First-principles data

crystal; symmetry; theory; bulk modulus B [GPa]
CuV5; Cmmm; GGA-PBEsol; 192
CdPb2SeS2; C2/c; SevenNet-0 (machine-learned potential); 51
Ga7Cu; Fm-3m; HSE; 62
CdCu2GeS2Te2; Fmm2; PET-OMat-S (machine-learned potential); 53